DFT results

r2SCAN+rVV10 gives the reaction O-H* + Zr(NMe2)4 → O-Zr(NMe2)3* + HNMe2 (first ligand exchange) on a-SiO2 surface with an areal OH density of 4.1 × 10¹⁴ cm⁻² (computational cell spanning 1.45 nm^2) (remark: one patch of a glass that a learned potential made; other bonds change too) a length of the newly formed Zr–O bond in the product of 2.44 Å.
r2SCAN+rVV10 gives the reaction O-H* + Zr(MeCp)2Me(OMe) → O-Zr(MeCp)2(OMe)* + CH4 (first ligand exchange) on hydroxylated α-Al2O3(0001), with 15.3 bridging OH per nm² (computational cell spanning 1.37 nm^2) a length of the newly formed Zr–O bond in the product of 2.08 Å.